glassy InGaZnO4, O atom (bonded to 1 In, 1 Ga and 1 Zn; 3.96 Å from the defect) at interstitial H (charge +1; as a hydroxyl; nearest metals In at 2.5 Å, Ga at 2.6 Å, Ga at 2.7 Å, Zn at 2.7 Å and In at 3.0 Å) | HSE06 on r²SCAN geometries (remark: such values missed their lab check; a learned potential made the glass) | nuclear quadrupole coupling constant C_Q of ¹⁷O 4.76 MHz